DFT results

| Formula | Symmetry | Functional | Remark | Enthalpy of mixing ΔH_mix from the P6/mmm end members YMn6Sn4Ge2 and YMn6Si4Ge2 [meV per atom] |
|---|---|---|---|---|
| Ge2Mn6SiSn3Y | P-6m2 | DFT-PBEsol | doubtful: it includes the strain energy of another functional's geometry | 32.13 |